DFT results

Compound; Space group; Functional; Incompressibility [GPa]
TiAl₄; I4/mmm; PET-OMAD-S (machine-learned potential); 84
InAl₅As₃Sb₃; P3m1; PET-OMAD-S (machine-learned potential); 55
Ba₂CaH₆; Fm-3m; DFT-PBEsol; 27
Ta₅Rh; P4/mmm; HSE12; 228
TaWMo₄; Cmmm; PET-OMat-S (machine-learned potential); 250
Sc7In; Fm-3m; DFT-PBEsol; 60
AuRh3; P-6m2; DFT-PBEsol; 248
MgCd2STe2; I-4m2; DFT-PBEsol; 45